DFT results

When a cubic LiSbF4(210) slab [No. 198] (top layer F, then Sb) is calculated with DFT-r2SCAN, the outer atoms move out from slab middle (F) is -1.37 Å.
When a tetragonal Tl5Se2I(112) slab [No. 140] (top layer a half layer of Tl, then Tl) is calculated with r2SCAN+rVV10, the outer atoms move out from slab middle (Tl) is -0.11 Å.
When a rhombohedral Ga3Ni4Mn(10-11) slab [No. 166] (top layer a half layer of Ga, then Ni, Ga, Ni and Mn) is calculated with DFT-r2SCAN, the outer atoms move out from slab middle (Ga) is -0.16 Å.
We ran DFT-r2SCAN on a tetragonal In5RhDy(112) slab [No. 123] (top layer 2 In, then DyRhIn) and found that its outer atoms move out from slab middle (In) is 0.16 Å.
We ran DFT-r2SCAN on a tetragonal Au2ThGe2(103) slab [No. 139] (top layer Au, then Ge) and found that its outer atoms move out from slab middle (Au) is -0.45 Å.
When a tetragonal SnCa2Ge2(201) slab [No. 127] (top layer Ge, then Ca) is calculated with DFT-r2SCAN, the outer atoms move out from slab middle (Ge) is -0.05 Å.
When a trirutile Cr2TeO6(100) slab (top layer 3 O, then Cr2Te) is calculated with r2SCAN+U, the outer atoms move out from slab middle (O) is 0.06 Å.
We ran DFT-r2SCAN on the (001) surface plane of Hägg carbide (Fe5C2) (top layer FeC, then Fe) and found that its outer atoms move out from slab middle (Fe) is -0.13 Å and its outer atoms move out from slab middle (C) is -0.16 Å.
We ran r2SCAN+rVV10 on the (010) surface of C3H6MnN4O4 [Pca21] (ending in N over N and N) and found that its outer atoms move out from slab middle (N) is -0.95 Å.
When a monoclinic AlPt2Ca2(001) slab [No. 15] (top layer a half layer of Al, then Ca) is calculated with DFT-r2SCAN, the outer atoms move out from slab middle (Al) is -0.19 Å.
When an orthorhombic Al7Fe2MgLa(010) slab [No. 55] (top layer Al, then LaAl2) is calculated with DFT-r2SCAN, the outer atoms move out from slab middle (Al) is -0.05 Å.
When a monoclinic La2OC2N4(20-1) slab [No. 15] (top layer La, then N) is calculated with DFT-r2SCAN, the outer atoms move out from slab middle (La) is -0.29 Å.
When the (101) surface of W2Rh3Zn [P4/mmm] (ending in WRh over RhZn) is calculated with DFT-r2SCAN, the outer atoms move out from slab middle (W) is -0.18 Å and the outer atoms move out from slab middle (Rh) is -0.09 Å.
When a tetragonal MgLaSi2(116) slab [No. 141] (top layer Si, then Si and La) is calculated with DFT-r2SCAN, the outer atoms move out from slab middle (Si) is 0.11 Å.
When a rhombohedral WSrBa2O6(0001) slab [No. 148] (top layer a half layer of Sr, then Ba) is calculated with DFT-r2SCAN, the outer atoms move out from slab middle (Sr) is -0.16 Å.
We ran DFT-r2SCAN on the (10-1) surface of La4Ni2Zn3 [P2/m] (ending in half a plane of Zn over La) and found that its outer atoms move out from slab middle (Zn) is -0.14 Å.
We ran DFT-r2SCAN on a cubic Sm(111) slab [No. 225] (top layer Sm, then Sm) and found that its outer atoms move out from slab middle (Sm) is -0.06 Å.
When an orthorhombic SnSr2(001) slab [No. 62] (top layer Sr, then Sn) is calculated with DFT-r2SCAN, the outer atoms move out from slab middle (Sr) is -0.21 Å.
When a monoclinic Y2CaTe2Se2(001) slab [No. 10] (top layer a half layer of Ca, then Te) is calculated with r2SCAN+rVV10, the outer atoms move out from slab middle (Ca) is -0.43 Å.
When an orthorhombic IrY3(010) slab [No. 62] (top layer Y, then YIr) is calculated with DFT-r2SCAN, the outer atoms move out from slab middle (Y) is -0.16 Å.
We ran DFT-r2SCAN on a B2 RhTi(111) slab (top layer a half layer of Rh, then Ti) and found that its outer atoms move out from slab middle (Rh) is -0.40 Å.
When a monoclinic Al3Dy2Si2(11-2) slab [No. 12] (top layer Si, then Dy2Al3) is calculated with DFT-r2SCAN, the outer atoms move out from slab middle (Si) is 0.06 Å.
When a trigonal U2N2Se(01-11) slab [No. 164] (top layer N, then U) is calculated with DFT-r2SCAN, the outer atoms move out from slab middle (N) is -0.17 Å.
We ran r2SCAN+rVV10 on an orthorhombic SnAg2BaSe4(001) slab [No. 23] (top layer AgSe2, then BaSn) and found that its outer atoms move out from slab middle (Se) is 0.04 Å and its outer atoms move out from slab middle (Ag) is -0.23 Å.